DFT results

rhombohedral Y$_2$MnSnO$_6$ (R3, rhombohedral), neutral oxygen vacancy (V$_{O}$) (site 2 of 2), 40-atom supercell, elemental reference states by HSE06 (remark: doubtful: it includes the strain energy of another functional's geometry) => E$_f$ 5.21 eV
tetragonal BaZnAlSi$_2$ (I$\bar{4}$m2, tetragonal), neutral silicon vacancy (V$_{Si}$), 25-atom supercell, elemental reference states by optPBE-vdW (remark: doubtful: it includes the strain energy of another functional's geometry) => E$_f$ 0.77 eV
Hf2Ta3Ge4 (P21/c), neutral Ta-on-Ge antisite (next to 1 Ge, 3 Hf and 5 Ta), 36-atom cell, from the pure elements by PET-OMat-S (machine-learned potential) => E$_f$ 2.95 eV
Zr2IrNi3Si4 (P-4m2), neutral H interstitial, 40-atom cell, from the pure elements by PBEsol => E$_f$ 0.55 eV
tetragonal ZrGa$_2$Al (I$\bar{4}$m2, tetragonal), neutral gallium-on-aluminum antisite (Ga$_{Al}$), 36-atom supercell, elemental reference states by PBEsol => E$_f$ 0.02 eV
Sr4AuZn3 (Pmm2), neutral Zn vacancy (site 3 of 3), 32-atom cell, from the pure elements by optB88-vdW (remark: doubtful: it includes the strain energy of another functional's geometry) => E$_f$ 0.79 eV
cubic Ti$_2$MoAu (Fm$\bar{3}$m, cubic), neutral titanium vacancy (V$_{Ti}$), 32-atom supercell, elemental reference states by r²SCAN-L (remark: doubtful: it includes the strain energy of another functional's geometry) => E$_f$ 2.25 eV
HfSeH2 (R3m), neutral H vacancy (site 2 of 2), 32-atom cell, from the pure elements by r2SCAN => E$_f$ 0.44 eV